Calculated properties

* YGa2 [P6/mmm], element: Ga: PBEsol, harmonic one-dimensional root mean square displacement of gallium atoms at 298 K (PBEsol) 0.112 Å